Calculated properties

crystal; space group; case; functional; remark; mean electron effective mass [electron masses]; experiment
C3H12AlN; R3m; at 3 GPa; HISS; -; 1.60; -
keatite (silica); P4_32_12; -; DFT (r2SCAN); -; 0.53; SiO2 (amorphous): electron mass = 0.5 m_e (film, tunnelling effective mass, thermally grown thin oxide, Fowler-Nordheim tunnelling)
TiGe2O6; P-31m; -; DFT (r2SCAN); -; 1.32; -
Cu2LaNaI6; R-3; -; DFT-PBEsol; doubtful; 1.90; -